Simulation summary

At the r2SCAN meta-GGA level, K16Na16ZrO3(TeO3)15 (P3) shows a total magnetic moment per atom of 0.0 μB per atom.
According to r2SCAN+rVV10, ZrV2Se4 (C2/m) has a total magnetic moment per atom of 0.0 μB per atom.
At the r2SCAN+rVV10 level, Ca4Al6O13 (I-43m) shows a total magnetic moment per atom of 0.0 μB per atom.
According to r2SCAN meta-GGA, Nb5Os (Cmmm) has a total magnetic moment per atom of 0.0 μB per atom.
According to r2SCAN meta-GGA, Y2CuTe (Cmcm) has a total magnetic moment per atom of 0.0 μB per atom.
At the r2SCAN meta-GGA level, Na2CuAl2 (R-3m) shows a total magnetic moment per atom of 0.0 μB per atom.
At the r2SCAN meta-GGA level, Ti8C3N (R-3m) shows a total magnetic moment per atom of 0.0 μB per atom.
At the r2SCAN meta-GGA level, PrAsO (Imm2) (remark: 4f moments left out) shows a total magnetic moment per atom of 0.0 μB per atom.